DFT results

crystal, space group, system, method, remark, result
Ca4Se3, R-3m, "(10-11) surface, 10.6 Å film", r2SCAN meta-GGA, -, average nearest-neighbor distance 2.823 angstrom; film thickness (nucleus to nucleus) 10.23 angstrom; shortest interatomic distance 2.700 angstrom
Ti-Mo compound Ti5Mo3, #123, "(110) surface plane, 9.0 Å thick", r2SCAN meta-GGA, -, WF 4.57 eV
Ca3HfPd4, P4/mmm, "Ti substituting for Hf, 1 in 4", r2SCAN meta-GGA, -, unit-cell parameter a 3.387 angstrom; lattice parameter c 14.35 angstrom; mean dopant-site bond length (CN = 8) 2.746 angstrom; change in average atomic volume -1.001 %
zirconium monosulfide, #129, "Ir dopant on a Zr site (Ir_Zr), sublattice concentration 1/16", r2SCAN meta-GGA, "doubtful: the cells may differ in a second way, such as a distortion that only some of them made, so their differences needn't come from the stated change", electronic DOS in a window of about ±0.4 eV centered on the Fermi energy 0.485 states/eV per atom
Mg-Y-Ir-Zn compound Mg3Y3IrZn2, #189, -, PET-MAD-S 1.6 (machine-learned potential), -, lowest ω_opt(Γ) (< 0 if imaginary) 80.57 cm⁻¹
LaCoBC, #129, "neutral C self-interstitial (C_i), pure-element reservoirs, 32-atom supercell", r2SCAN meta-GGA, -, energy of formation -0.44 eV
Mg3YCu3, -, "(0001) film, about 9 Å thick (on the ordered crystal's own axes)", DFT (PBEsol), -, unit-cell parameter a 8.217 angstrom; average nearest-neighbor distance 2.590 angstrom; vertical height h between the lowest and highest atoms 7.103 angstrom
Ag-Cu compound Ag3Cu, -, "slab model of the (110) surface, around 8 Å thick, {100} surface in the parent cubic setting, substitutional Zn on the outermost Ag sites", HSE06 hybrid DFT, -, calculated E_g 0.00 eV
fluorite-type PtSn2, #225, "Ta dopant on a Pt site (Ta_Pt), sublattice concentration 1/8", HSE06 hybrid DFT, doubtful, substitutional energy 3.13 eV
Ti3Hf, Cmcm, -, r2SCAN meta-GGA, -, unit-cell parameter a 6.029 angstrom; unit cell dimension b 10.43 angstrom; lattice parameter c 4.722 angstrom; D_calc 7.204 g cm⁻³; average nearest-neighbor distance 2.916 angstrom; average distance from Hf to its 12 nearest neighbors 2.989 angstrom
WRh3, P63/mmc, "(10-11) surface, 6.4 Å film", HSE06 hybrid DFT, -, electronic DOS in a window of about ±0.2 eV centered on the Fermi energy 0.832 states/eV per atom
Mn3B2 (manganese boride), #127, "(101) surface plane, 5.1 Å thick", r2SCAN meta-GGA, -, electronic DOS in a window of about ±0.2 eV centered on the Fermi energy 0.608 states/eV per atom; spin polarization P close to the Fermi level 0.09 %; max. atomic spin moment m_s 3.424 μ_B